Calculated properties

low-density a-InGaZnO4 model with ρ = 5.24 g·cm⁻³, O atom (bonded to 1 In, 1 Ga and 1 Zn; 2.50 Å from the defect) at interstitial H (charge +1; as a hydroxyl; nearest metals Ga at 2.4 Å, Zn at 2.5 Å, In at 2.9 Å, Zn at 2.9 Å and Zn at 3.0 Å)
functional: r²SCAN
remark: not checked against measurements; a learned potential made the glass; includes a lasting rearrangement of the glass; without the cell's charged background, about 0.2 eV higher per unit of positive charge; with the core hole its sign may differ
O 1s BE shift (initial state only) vs. mean O BE of the defect-free film: 0.21 eV
O 1s binding energy shift without final-state effects, relative to the same atom in the absence of the defect: 0.38 eV